DFT results

clean Ru(0001) surface, C atom (in CH3; bonded to 3 H, and to 3 Ru of the surface; one of 2 alike) of reacted AlMe3 (split into CH3Al (on Ru) and 2 × CH3 (on Ru)), coverage 0.99 per nm² by r2SCAN ΔSCF on r2SCAN+rVV10 geometries (remark: its lab check passed, but had no case like this; other products may be lower) -> Fermi-referenced C 1s XPS binding energy calibrated to a single measured peak 284.18 eV
an isolated pair of neutral Ti and Pb atoms, lowest electronic state found, spin-unrestricted by scalar-relativistic r2SCAN -> expectation value of the total spin-squared operator S² at r = 2.2 Å 6.16, expectation value of the total spin-squared operator S² at r = 2.4 Å 6.06
gaseous Si(NHtBu)2, name: bis(tert-butylamido)silicon by ωB97X-D3(BJ) -> zero-point energy 7.603 eV
perovskite BaTiO3, stress-free, space group R3m, pseudocubic axes a ≤ b ≤ c by DFT (PBEsol) (remark: not checked against measurements) -> mean Ti polar displacement ⟨u_a⟩ 0.101 angstrom, mean Ti polar displacement ⟨u_b⟩ 0.101 angstrom, mean Ti polar displacement along the c axis 0.103 angstrom
diamond cubic Si, Mn(i)–B(Si) pair, charge +1, spin 5/2, about C3v symmetry, nucleus: Si with 4 Si at 2.36 to 2.42 Å and 1 Mn at 2.82 Å, 2.82 Å from the atom with the most spin, mean of 3 alike by HSE06 hybrid DFT -> Voronoi spin population of the atom 0.035 electrons, l = 0 projected spin population in the atom's PAW sphere 0.003 electrons, site-projected net spin of p character (PAW sphere) 0.011 electrons, d-projected spin magnetization within the atom's PAW sphere 0.002 electrons
bare Mo(110), reaction EtOH → OEt* + H* (by O-H scission; EtOH = ethanol), 1.12 nm² cell, gas at 10 Pa by transition-state theory on rev-vdW-DF2//r2SCAN+rVV10 (remark: this method missed its lab check on sticking probabilities) -> activation energy for reaction out of the adsorbed state from the Arrhenius equation at 250 °C 0.08 eV, common logarithm of the forward reaction rate coefficient (per second, from the adsorbed state) at 250 °C 12.3, log10 of the backward rate constant (s⁻¹) at 250 °C -3.4, log10 of the reactive sticking probability at 250 °C 0.0
cyclo[CH(O)CHCHCHCHCHCHCH]* → cyclo[CHCHCHCHCHCHCHCH]* + O* on Cu(111) by rev-vdW-DF2 (remark: this method missed its lab check) -> reaction barrier measured from the adsorbed reactant 0.33 eV
amorphous InGaZnO4, Zn atom (bonded to 4 O; 2.91 Å from the defect) at interstitial H (charge -1; as H on metal; nearest metals Ga at 1.6 Å, Ga at 2.6 Å, In at 2.7 Å, Zn at 2.9 Å and Ga at 3.0 Å) by r2SCAN meta-GGA (remark: not checked against measurements; a learned potential made the glass; usually not the lowest form at this charge; without the cell's charged background, about 0.2 eV higher per unit of positive charge; with the core hole its sign may differ) -> initial-state Zn 1s core-level shift (CLS) from the mean Zn binding energy in the defect-free film 0.05 eV, initial-state Zn 1s core-level binding energy shift relative to the same atom in the defect-free structure 0.00 eV
the reaction MoO(NH3)Cl* → MoO(NH2)Cl* + H* on Mo/N-terminated β-Mo2N(001) by rev-vdW-DF2 (remark: this method puts whole depositions too far uphill) -> energy of reaction with all species adsorbed separately -0.46 eV
CSi [P63mc, #186], (4,2) single Shockley-type stacking fault on (0001), 6H polytype, Zhdanov numbers counted towards the Si face, with 10×10²⁰ free electrons per cm³ by LDA on r2SCAN geometries (remark: not checked against measurements) -> planar fault energy -22.9 mJ/m²
a free-standing (010) film of 6 cation layers cut from polar orthorhombic (Pca21) Hf0.5Zr0.5O2, polar axis c, Hf and Zr in alternate planes, with 1 × (3 O replaced by 2 N) on each face per 27 Å² cell by HSE06 on r2SCAN+rVV10 geometries (remark: not checked against measurements) -> E_surf (mean of both faces, relative to the crystal and free NH3 and H2O at 0 K) 4.6 J m-2, E_rel w.r.t. bulk monoclinic P21/c, NH3(g) and H2O(g) at 0 K 1327.9 meV per cation, relative energy of the parent bulk polymorph, referenced to bulk monoclinic P21/c 66.5 meV per cation, E_sub per 2 N replacing 3 O (bare film reference, NH3 source, H2O by-product, negative if favorable) 4.537 eV, absolute electrostatic potential energy difference between the vacuum regions on either side of the slab 1.49 eV, ionisation energy change ΔIE from the bare film (bulk band-edge reference, two-face average) -1.08 eV
monoclinic HfO2 [P21/c, #14], point defect Fe(i), charge +3, spin 3/2, about Ci symmetry, nucleus: O with 4 Hf at 2.16 to 2.28 Å, 2.58 Å from the atom with the most spin, mean of 2 alike by r2SCAN on HSE06 geometries -> ¹⁷O quadrupole coupling constant 1.33 MHz, Voronoi spin population of the atom 0.031 electrons